Computed values

Compound, Symmetry, System, Method, Result
orthorhombic RhCu, Cmmm, -, WC, calculated VBM–CBM gap 0.00 eV
tetragonal Sr2TiHfO6, P4/mmm, at 4.5 GPa, PBE, ΔV/V0 -2.570 %